HSE06 (relaxed in HSE06) predicts that an O vacancy capturing one H in amorphous In-Ga-O (In:Ga = 3:1) (mean over sites, Fermi level at the conduction band minimum, against ½O2 and ½H2) (remark: a learned potential made the glass; not checked against measurements) has an E^f (q = +1) of 2.94 eV. HSE06 on r2SCAN geometries gives an O atom (neighbours Zn at 1.93 Å (which has 5 O), Zn at 1.99 Å (4 O), Zn at 2.02 Å (4 O), In at 2.22 Å (4 O); 2.91 Å from the defect) at an O vacancy holding one H (charge 0; as H on metal; the missing O was bonded to 1 In, 2 Ga and 1 Zn; nearest metals Ga at 1.7 Å, In at 1.8 Å, Ga at 2.1 Å, Zn at 2.6 Å and Zn at 3.6 Å) in amorphous 1:2:1 indium-gallium-zinc oxide (remark: not checked against measurements; a learned potential made the glass; this form is never the stable one in HSE06) a ¹⁷O Fermi contact term of -38.4 MHz, an oxygen-17 principal hyperfine parameter A of smallest magnitude of -29.0 MHz, an intermediate-magnitude ¹⁷O A-tensor principal component of -29.1 MHz and a ¹⁷O hyperfine principal value (largest in magnitude) of -57.1 MHz.